Formula  Case  Functional  Remark  log10[k(250 °C)/s⁻¹] for the adsorbed precursor state reacting
amorphous HfO2 with 6.7 OH per nm²  reaction O-H* + HfCl4 → O-HfCl3* + HCl at a full inhibitor layer of benzoic acid (bound by PhCOOH + OH* → C7H5O2* + H2O; 5.0 per nm²), 1.19 nm² cell, gas at 10 Pa  transition-state theory on optB88-vdW//r2SCAN+rVV10  not checked against measurements; from a constrained structure, not a true saddle; one patch of a glass that a learned potential made; with estimated vibrations  -28.5
bare Mo(110)  reaction AlCl3 → AlCl* + Cl* + Cl* at a full inhibitor layer of aniline (bound by aniline → C6H6N* + ½ H2; 2.6 per nm²), less one molecule per cell,, 1.54 nm² cell, gas at 10 Pa  transition-state theory on optB88-vdW//r2SCAN+rVV10  not checked against measurements; with estimated vibrations  9.1